* Co (P63/mmc), cleavage through a sheet of Li on Co sites in the (0001) plane, 4.78 Li per nm² or 1 per 4 primitive cells of the plane, neutral cell, cut between atomic planes 1.98 Å apart: PBEsol tensile stress across the cleavage plane when rigidly opened by 2.2 Å 6.18 GPa